{"formula": "diamond cubic Si", "sg": "Fd-3m", "case": "interstitial Re, charge -1, spin 1, about Td symmetry, nucleus: Si with 4 Si at 2.35 to 2.38 Å and 1 Re at 2.71 Å, 2.71 Å from the atom with the most spin, mean of 6 alike", "xc": "r2SCAN on HSE06 geometries", "remark": "sensitive to the k-mesh; rough, as it's sensitive to the k-mesh; the isotropic part lacks core polarization", "²⁹Si isotropic hyperfine coupling constant [MHz]": 12.2, "²⁹Si dipolar hyperfine coupling T (A∥ = a_iso + 2T) [MHz]": -0.52}